{"compound": "La₃Y₂Se₆", "space_group": "C2/m, #12", "system": "S(Se) (next to 3 Y), 1 in 18", "method": "r²SCAN+D3(BJ)", "a-axis length [Å]": 7.253, "cell length b [Å]": 4.188, "c-axis length [Å]": 20.48, "⟨dNN⟩ (dopant site, 3-fold coordination) [Å]": 2.639, "per-atom volume change ΔV/V0 [%]": -0.460}
{"compound": "TiNbCo₅Al", "space_group": "P4/mmm, #123", "system": "vanadium-for-Ti substitution, 1 in 4", "method": "r2SCAN", "a-axis length [Å]": 3.808, "c-axis length [Å]": 6.559, "⟨dNN⟩ (dopant site, 12-fold coordination) [Å]": 2.512, "per-atom volume change ΔV/V0 [%]": -0.486}
{"compound": "polonium(IV) iodide (PoI₄)", "space_group": "P-1, #2", "system": "Se(I) (2-fold site), 1 in 24", "method": "r²SCAN+D3(BJ)", "a-axis length [Å]": 7.396, "cell length b [Å]": 8.137, "c-axis length [Å]": 7.950, "⟨dNN⟩ (dopant site, 2-fold coordination) [Å]": 2.728, "per-atom volume change ΔV/V0 [%]": -1.454}
{"compound": "V4Ni5", "space_group": "I4/mmm", "system": "Co substituting for Ni (next to 8 Ni and 4 V), 1 in 15", "method": "r2SCAN", "a-axis length [Å]": 7.860, "c-axis length [Å]": 3.354, "⟨dNN⟩ (dopant site, 12-fold coordination) [Å]": 2.493, "per-atom volume change ΔV/V0 [%]": -0.125}